Computed values

Q: What does r²SCAN+rVV10 give for Tl(H2)(SH) [Pmc21]?
A: The average Bader volume of Tl is 35.1 Å³, the average Bader volume of H is 8.8 Å³ and the average Bader volume of S is 28.8 Å³.

Q: What does DFT-r2SCAN give for Pd7BiP2 [I4/mmm]?
A: The interband contribution to ε2 at 3 eV is 13 and the interband contribution to ε2 at 5 eV is 7.1.

Q: What does DFT-r2SCAN give for Ca4RhCu3 [Pmm2]?
A: The shortest Cu–Cu distance is 2.41 Å, the Rh–Cu nearest-neighbor distance is 2.48 Å, the Ca–Rh nearest-neighbor distance is 2.93 Å and the Ca–Cu nearest-neighbor distance is 2.98 Å.

Q: What does DFT-r2SCAN give for NdCdGa [P-62m]?
A: The K0 is 68 GPa.

Q: What does r²SCAN + spin-orbit coupling give for VOF3 [Pna21]?
A: The energy separation of the spin-split valence bands is 0.00 meV and the SOC-induced conduction-band spin splitting is 6 meV.

Task: estimate the DFT-r2SCAN result for TiAs2 [Pnnm].
Answer: C44 73.7 GPa, C55 85.7 GPa and C66 73.7 GPa

Task: estimate the r²SCAN shifted to the HSE06 gap result for AlRhNpO6 [P42nm].
Answer: refractive index in the long-wavelength limit 2.50, high-frequency dielectric constant 6.27, real refractive index (589 nm) 2.71, birefringence in the long-wavelength limit 0.194, optical anisotropy Δn (589 nm) 0.204 and lowest photon energy with direct absorption coefficient α_dir ≥ 1 μm⁻¹ 2.48 eV

Task: estimate the DFT-r2SCAN result for TaVSn [I4mm].
Answer: worst-axis ρ0λ 19.9 ×10⁻¹⁶ Ω m²

Q: What does DFT-r2SCAN give for Tl2BaCr2O8 [R-3m]?
A: The K0 is 43 GPa.

Task: estimate the DFT-r2SCAN result for Ba3La2(CO3)5F2 [C2/m].
Answer: C11 151 GPa, C12 41.6 GPa, C13 45.6 GPa, C22 146 GPa, C23 50.4 GPa and C33 97.1 GPa

Q: What does DFT-r2SCAN give for YCuAs2 [I4/mmm]?
A: The σ_abs/V for a small spherical nanoparticle in water at λ = 400–700 nm is 15 μm²/μm³ and the σ_abs/V for a small spherical nanoparticle in water at λ = 700–1350 nm is 5.8 μm²/μm³.

Task: estimate the DFT-HSE06 result for CsRbKBi [F-43m].
Answer: theoretical E_gap 1.05 eV

Task: estimate the DFT-r2SCAN result for Ti6VSb2 [P-62m].
Answer: number of electrons in occupied 5p states per Sb atom 3.8 and mean energy of the filled antimony 5p states measured from the Fermi level -3.86 eV

Task: estimate the DFT-r2SCAN result for MoCr2Pt8 [C2/m].
Answer: DOS at EF with SOC 0.83 per eV per atom

Task: estimate the DFT-r2SCAN result for KRaBP2O8 [Cc].
Answer: E_f -2.73 eV atom⁻¹

Task: estimate the DFT-r2SCAN result for NbCoRhZn [F-43m].
Answer: K0 200 GPa

Task: estimate the r²SCAN+rVV10 result for Ba2SeS [R-3m].
Answer: ΔE(VB1–VB2) 0.00 eV

Q: What does DFT-r2SCAN give for SrAg2BSe4 [I222]?
A: The interband contribution to ε2 at 3 eV is 3.5 and the interband contribution to ε2 at 5 eV is 6.2.

Q: What does r²SCAN+rVV10 give for La2PS [P4/mmm]?
A: The mean energy of the filled sulfur 3p states measured from the Fermi level is -4.41 eV.

Task: estimate the DFT-r2SCAN result for the Mössbauer hyperfine parameters of 121Sb in Ag2BiSbS4 [Imma].
Answer: antimony isomer shift referenced to InSb -8.43 mm/s, eQV_zz(Sb) 0.50 mm/s, Vzz(Sb) -1.14 ×10²¹ V/m² and EFG asymmetry parameter η at the Sb site 0.34

Task: estimate the DFT-r2SCAN result for Ru3Ge7 [Im-3m].
Answer: average QTAIM charge of Ru -0.57 e and average QTAIM charge of Ge 0.24 e

Task: estimate the DFT-r2SCAN result for Cr2Co21B6 [Fm-3m].
Answer: C11 310 GPa, C12 163 GPa and C44 113 GPa

Task: estimate the DFT-r2SCAN result for LaCoCuAl5 [Imm2].
Answer: Vzz(La) 12.8 ×10²¹ V/m², EFG asymmetry parameter η at the La site 0.03, absolute value of eQV_zz/h at the lanthanum nucleus 64.0 MHz, frequency of the uppermost La NQR line 13.7 MHz, Vzz(Co) 2.01 ×10²¹ V/m² and EFG asymmetry parameter η at the Co site 0.68

Q: What does DFT-r2SCAN give for Ag5SeF2 [Cm]?
A: The C44 is 15.6 GPa, the C55 is 8.9 GPa, the C66 is 15.9 GPa, the C15 is -4.0 GPa, the C25 is -0.2 GPa and the C35 is -9.0 GPa.